DFT results

(001)-oriented Sr3WO6 surface (P21/c, monoclinic), terminated by O over 2 Sr, from the bulk band edges
functional: HSE
VBM depth below vacuum: 5.4 eV

(010)-oriented CuHg2AlTe4 surface (Pmn21, orthorhombic), terminated by Hg2Te2 over CuAlTe2, from the bulk band edges
functional: r2SCAN+rVV10
VBM depth below vacuum: 4.9 eV

(001)-oriented CeY3S6 surface (P21/m, monoclinic), terminated by S over YS, from the bulk band edges
functional: r²SCAN
VBM depth below vacuum: 4.3 eV

BaIn2P2 (P63/mmc), (10-10) surface, ending in In (out of InP) over P (out of InP) and Ba, from the bulk band edges
functional: HSE
VBM depth below vacuum: 2.7 eV

ScMoO4 (Pbcn), (011) surface, ending in O over O and 2 O, from the bulk band edges
functional: r2SCAN+U
VBM depth below vacuum: 5.8 eV

(11-20)-oriented wurtzite BeO surface (P63mc, hexagonal), terminated by BeO over BeO, from the bulk band edges
functional: HSE
VBM depth below vacuum: 8.4 eV

(110)-oriented HgCd3Te4 surface (P-43m, cubic), terminated by Cd2Te2 over HgCdTe2, from the bulk band edges
functional: HSE
VBM depth below vacuum: 5.6 eV

(010)-oriented Mn3Sb4(N2H4)2(OH)2S8 surface (P-1, triclinic), terminated by Mn over HS, from the bulk band edges
functional: r2SCAN+rVV10
VBM depth below vacuum: 5.0 eV

kukharenkoite-(La) (Ba2La(CO3)3F), (100) face, terminated by 2 O over O, from the bulk band edges
functional: r²SCAN
VBM depth below vacuum: 6.1 eV

(11-20)-oriented α-Al4SiC4 surface, terminated by Al4SiC4 over Al4SiC4, from the bulk band edges
functional: HSE
VBM depth below vacuum: 5.0 eV

(21-34)-oriented In3AlO6 surface (R-3, rhombohedral), terminated by In2O3 over In2Al2O6, from the bulk band edges
functional: r²SCAN
VBM depth below vacuum: 6.4 eV

NiPtF6 (R-3), (10-14) surface, ending in half a plane of F over half a plane of F and NiPtF2, from the bulk band edges
functional: HSE
VBM depth below vacuum: 10.4 eV

(001)-oriented Cs2U2O7 surface (C2/m, monoclinic), terminated by Cs over O, from the bulk band edges
functional: HSE
VBM depth below vacuum: 5.0 eV

(01-12)-oriented Cu2NiMn3O8 surface (R-3m, rhombohedral), terminated by a half layer of Cu over Mn2O4, from the bulk band edges
functional: r²SCAN
VBM depth below vacuum: 5.0 eV

(0001)-oriented Al2WO6 surface (P-31m, trigonal), terminated by a half layer of Al over 3 O, from the bulk band edges
functional: HSE
VBM depth below vacuum: 9.7 eV

(100)-oriented Mg2TaN3 surface (Cmc21, orthorhombic), terminated by Mg over N, from the bulk band edges
functional: r²SCAN
VBM depth below vacuum: 5.0 eV

(21-30)-oriented wurtzite ZnS surface, terminated by ZnS over ZnS, from the bulk band edges
functional: HSE
VBM depth below vacuum: 6.8 eV
measured: ZnS (phase not stated): ionisation energy 7.5 eV

(10-12)-oriented BaZrV2O8 surface (P-3m1, trigonal), terminated by O over O, from the bulk band edges
functional: r²SCAN
VBM depth below vacuum: 7.6 eV

(116)-oriented AgIn2AsTe2 surface (I-4m2, tetragonal), terminated by AgIn2AsTe2 over AgIn2AsTe2, from the bulk band edges
functional: HSE
VBM depth below vacuum: 5.3 eV

(001)-oriented MnHP2O7 surface (P21/c, monoclinic), terminated by Mn over HO4, from the bulk band edges
functional: r2SCAN+U
VBM depth below vacuum: 8.1 eV

(031)-oriented Y4Zr3O12 surface (P-1, triclinic), terminated by ZrO2 over Y4ZrO8, from the bulk band edges
functional: HSE
VBM depth below vacuum: 6.5 eV

(10-11)-oriented Sr6Rh5O15 surface (R32, rhombohedral), terminated by a half layer of O over O, from the bulk band edges
functional: HSE
VBM depth below vacuum: 5.7 eV

(10-1)-oriented Mg6Se5S surface (C2/m, monoclinic), terminated by Mg6Se5S over Mg6Se5S, from the bulk band edges
functional: r²SCAN
VBM depth below vacuum: 5.3 eV

(001)-oriented BaSbSe2F surface (P-1, triclinic), terminated by Se over Sb2Se, from the bulk band edges
functional: r2SCAN+rVV10
VBM depth below vacuum: 5.7 eV

Mg3Ta6O11 (P-3m1), (0001) surface, ending in Mg over Mg and 3 O, from the bulk band edges
functional: HSE
VBM depth below vacuum: 4.0 eV

(0001)-oriented MnPt3Se8 surface (R-3m, rhombohedral), terminated by 4 Se over MnPt3, from the bulk band edges
functional: HSE
VBM depth below vacuum: 5.4 eV

(100)-oriented CuAu-ordered InGaP2 surface, terminated by InP over GaP, from the bulk band edges
functional: HSE
VBM depth below vacuum: 5.4 eV

(100)-oriented Ir4Ge5 surface (P-4c2, tetragonal), terminated by a half layer of Ge over Ge and Ge, from the bulk band edges
functional: HSE
VBM depth below vacuum: 4.6 eV

Ta2MoO6 (C2/m), (310) surface, ending in Mo over O (out of TaO), O, O, Ta (out of TaO) and O, from the bulk band edges
functional: r²SCAN
VBM depth below vacuum: 4.8 eV

(001)-oriented Th2N2Te surface (I4/mmm, tetragonal), terminated by a half layer of Te over Th, from the bulk band edges
functional: HSE
VBM depth below vacuum: 6.2 eV

(100)-oriented Cd2ZnO3 surface (Imm2, orthorhombic), terminated by Cd2ZnO3 over Cd2ZnO3, from the bulk band edges
functional: r²SCAN
VBM depth below vacuum: 5.8 eV

(10-10)-oriented CdI2-type MgI2 surface (P-3m1, trigonal), terminated by I over Mg, from the bulk band edges
functional: HSE
VBM depth below vacuum: 7.3 eV